First-principles data

[SG4] ordered In0.5Al0.5S (space group C2/c, monoclinic): G_VRH = 11.50 GPa, Hill-averaged Young's modulus = 29.77 GPa, polycrystalline Poisson's ratio ν (Hill average) = 0.294, polycrystalline longitudinal elastic wave velocity v_l = 3.243 km/s, S-wave velocity of the polycrystalline material = 1.751 km/s
[HSE06] ordered LaTe0.5S0.5 (space group R-3m, rhombohedral): volume = 29.3 Å³ per atom